Crystal; Space group; System; Functional; Proportion of heat-carrying phonon scattering caused by 4-phonon interactions at 300 K (Peierls-Boltzmann equation, DFT-PBEsol) [%]; PBEsol BTE phonon MFP at 50% thermal conductivity accumulation at 300 K [nm]
Mg₄NiO₅; No. 166; temperature: 300; PBEsol; 9.0; 15.5